First-principles data

crystal & space group & case & theory & remark & result \\
\hline
PdNb2S6 & C2/m & - & PBE+D3(BJ) & - & average layer-to-layer distance 5.674 Å \\
InSb3Te6 & - & neutral Te vacancy (site 1 of 6) in a sheet, 20-atom cell & DFT-PBEsol & doubtful & work function 4.62 eV \\
ordered Sn0.2Si0.8 & #8 & neutral Sn-site vacancy (V_Sn) (site 1 of 2), 30-atom cell, Si-rich & SCAN & doubtful: it includes the strain energy of another functional's geometry & defect formation energy 3.35 eV \\
CrB-type calcium monosilicide(001) slab & #63 & 7.7 Å film & DFT-PBEsol & - & surface energy 0.93 J/m² \\
Ga6As5Sb & R3 & Si substituting for Ga (site 3 of 4), 1 in 12 & PET-OMat-S+D3(BJ) (machine-learned potential) & - & substitutional energy 1.13 eV \\
Ga4Al3Sb7 & #8 & neutral Sb-site vacancy (V_Sb) (site 4 of 7), 42-atom cell, from the pure elements & DFT-r2SCAN & doubtful: it includes the strain energy of another functional's geometry & defect formation energy 3.34 eV \\
Zr2Mo3WN6 & #8 & - & PET-MAD-S 1.6 (machine-learned potential) & - & Hill-averaged shear modulus G_H 142.1 GPa; VRH-averaged elastic modulus E 360.8 GPa; highest Gamma-point phonon wavenumber of the calculated cell 548.5 cm⁻¹; ΔE_mix vs. Cmc21 ZrMo2N3 and Cmc21 ZrW2N3 -2.048 meV/atom; Poisson's ratio ν_H in the Hill approximation 0.269; polycrystalline P-wave velocity 6.918 km s⁻¹ \\
full-Heusler VCo2Sn(110) slab & - & 4.2 Å film & DFT-PBEsol & - & ⟨d_NN⟩ 2.339 Å; film thickness t from the outermost nuclear positions 2.856 Å; min. internuclear distance 2.236 Å \\
Ca4In2N & #141 & neutral N-site vacancy (V_N), 28-atom cell & DFT-r2SCAN & - & DOS near E_F (about ±0.4 eV) 0.289 states/eV per atom \\
CuIn4(110) slab & #68 & 8.2 Å film & r2SCAN+rVV10 & doubtful & DOS near E_F (about ±0.2 eV) 0.440 states/eV per atom \\
SnSi5C6 & #156 & Al on the Sn site (Al_Sn), 1 in 4 & DFT-r2SCAN & doubtful: it includes the strain energy of another functional's geometry & substitutional energy -2.57 eV \\
vanadium(IV) sulfide (VS2) & #164 & ultrathin sheet, 2 layers & r2SCAN+rVV10 & - & cleavage energy E_cl 0.42 J/m² \\
NbW2Mo2 & I4mm & neutral W vacancy (14-fold site), 25-atom cell & DFT-PBE & - & DOS near E_F (about ±0.4 eV) 0.631 states/eV per atom \\
InGaSb2 & Pmn21 & (100) surface, 6.6 Å film & DFT-HSE06 & - & E_vac − E_CBM 4.20 eV \\
PbZnSeTe & #160 & - & DFT (LDA) & - & electron effective mass 0.27 m0 \\
Cd6Te5S & #157 & - & DFT-PBEsol & - & electron effective mass 0.06 m0 \\